Simulation summary

Within DFT (LDA), Fe<sub>3</sub>Co<sub>3</sub>PtNi<sub>5</sub> (space group #6) is found to have a density of states within about 0.4 eV of the Fermi level of 0.900 states/eV per atom, a spin polarisation near the Fermi level of -38.33 % and a largest spin moment on one atom of 2.752 μB.
NbMo2N3 (space group P63/mmc) was studied in DFT-PBE, where its density of states within about 0.4 eV of the Fermi level equals 0.449 states/eV per atom.
Within rev-vdW-DF2, iron(II) chloride (space group #12) (under uniaxial strain of +0.5% in the [010] direction) (remark: not the ground state; doubtful) is found to have a density of states within about 0.4 eV of the Fermi level of 0.937 states/eV per atom.
Cs<sub>2</sub>AuAsI<sub>6</sub> (space group #123) (ordering with P4/mmm symmetry, 33% of pairs unlike) was studied in DFT-PBE, where its density of states within about 0.4 eV of the Fermi level equals 0.208 states/eV per atom.
rhombohedral bismuth (space group #166) was studied in DFT-PBEsol (remark: doubtful), where its density of states within about 0.4 eV of the Fermi level equals 0.169 states/eV per atom.
SbB<sub>2</sub>N<sub>3</sub> (space group #36) was studied in DFT (r2SCAN), where its density of states within about 0.4 eV of the Fermi level equals 0.172 states/eV per atom.
Within DFT (r2SCAN), cobalt aluminide (space group #166) (nonmagnetic calculation) is found to have a density of states within about 0.4 eV of the Fermi level of 0.981 states/eV per atom.
Mo4GaSe8 (space group F-43m) (+2.4% biaxial strain in the (110) plane) was studied in DFT-PBEsol (remark: doubtful), where its density of states within about 0.4 eV of the Fermi level equals 0.339 states/eV per atom and its spin polarisation near the Fermi level equals -19.52 %.